Calculated properties

DLPNO-CCSD(T)/CBS//B3LYP-D4 plus ωB97M-V/SMD solvation run on SiF3–OSiH3 + H3O⁺(aq) (Si–O acid hydrolysis, SiO2 cluster model), 4 extra explicit H2O, [etchant] = 1 M, associative pathway (remark: this method missed its lab check; probably too high, as the hydronium must stay beside the bond) finished: ΔG‡(25 °C, largest rise from reactants or any earlier minimum) = 66.9 kJ mol⁻¹, log10(k_Eyring/s⁻¹) per bond at 25 °C with 1 mol/L etchant = 1.1
ωB97M-V/C-PCM//B3LYP-D4 run on wet-etch step in which aqueous H2O2 breaks the Zr-O bond of the ZrO2 cluster model ZrF3-OZr(OH)3 while keeping its own O-O bond, 3 additional explicit water molecules, 1 M etchant, alternative to the lowest pathway found, incoming group binds to the metal first (remark: this method missed its lab check; the metal has fewer neighbors than in many solids, so may react far more easily than its film; the metal may hold too few waters; ωB97M-V's barriers on metals are below measured ones; forms with a further bridge, which can be much lower, were left out) finished: ΔG‡(25 °C, largest rise from reactants or any earlier minimum) = 64.0 kJ mol⁻¹
ωB97M-V/SMD//B3LYP-D4 run on aqueous-phase Si–O bond cleavage by H2O in a Si(CH3)(OH)2-OSiH3 cluster model of low-k organosilicate glass, extra explicit H2O: 4, medium: pure water, mechanism: associative (remark: this method missed its lab check) finished: ΔG‡(25 °C, largest rise from reactants or any earlier minimum) = 101.4 kJ mol⁻¹, common logarithm of the transition-state theory (TST) rate per bond per second in pure water at 25 °C = -5.0
ωB97M-V/SMD//B3LYP-D4 run on aqueous-phase reaction of HF plus H3O⁺ with the hafnium silicate model cluster HfF3–OSi(OH)3 that breaks the Hf–O bond, 1 M pre-complexed etchant, +3 explicit H2O, new metal-ligand bond forms first (remark: this method missed its lab check; B3LYP-D4 and ωB97M-V disagree, so the saddle may be misplaced; the metal has fewer neighbors than in many solids, so may react far more easily than its film; the metal may hold too few waters; ωB97M-V's barriers on metals are below measured ones; forms with a further bridge, which can be much lower, were left out) finished: ΔG‡(25 °C, largest rise from reactants or any earlier minimum) = 26.1 kJ mol⁻¹, lg(k/s⁻¹) per bond from Eyring theory at 25 °C and c(preassociated etchant) = 1 mol/L = 8.2
r²SCAN-D4/SMD//B3LYP-D4 run on Zr-O bond breaking by HF(aq) in ZrO2 modeled as a Zr(OH)3-OZr(OH)3 cluster, 2 additional explicit water molecules, 1 M etchant, alternative to the lowest pathway found, incoming group binds to the metal first (remark: this method missed its lab check; the metal has fewer neighbors than in many solids, so may react far more easily than its film; the metal may hold too few waters; ωB97M-V's barriers on metals are below measured ones; forms with a further bridge, which can be much lower, were left out) finished: ΔG‡(25 °C, largest rise from reactants or any earlier minimum) = 45.7 kJ mol⁻¹
ωB97M-V/SMD//B3LYP-D4 run on Si-O bond breaking by H3PO4(aq) in SiO2 modeled as a Si(OH)3-OSi(OH)3 cluster, +1 explicit H₂O, etchant 1 mol/L, alternative associative pathway (not the lowest-barrier one found) (remark: this method missed its lab check) finished: ΔG‡(25 °C, largest rise from reactants or any earlier minimum) = 77.9 kJ mol⁻¹
ωB97M-V/SMD//B3LYP-D4 run on the aqueous cleavage of the Si-O bond of Si(CH=CH2)(CH3)2-OSiH3 (a cluster model of a silylated oxide or low-k film) by H3PO4, 3 further explicit waters, etchant at 1 mol/L, direct path with no adduct (remark: this method missed its lab check) finished: ΔG‡(25 °C, largest rise from reactants or any earlier minimum) = 96.6 kJ mol⁻¹, log10(k_Eyring/s⁻¹) per bond at 25 °C with 1 mol/L etchant = -4.1, per-bond log_10(k_TST/L mol⁻¹ s⁻¹) at 25 °C in the dilute limit = -4.1
ωB97M-V/SMD//B3LYP-D4 run on aqueous cleavage of the Si-Ge bond of Si(OH)-Ge at a corner of a ten-atom cage cut from silicon and capped with H, as on a (111) face, with Si elsewhere (a cluster model of SiGe) by HF2⁻, 3 extra explicit H2O, [etchant] = 1 M, associative pathway (remark: this method missed its lab check; rough, as its top isn't a saddle; ωB97M-V's barriers for Ge and SiGe are far above those from measured etch rates) finished: ΔG‡(25 °C, largest rise from reactants or any earlier minimum) = 50.4 kJ mol⁻¹, log10(k_Eyring/s⁻¹) per bond at 25 °C with 1 mol/L etchant = 4.0, per-bond log_10(k_TST/L mol⁻¹ s⁻¹) at 25 °C in the dilute limit = 4.0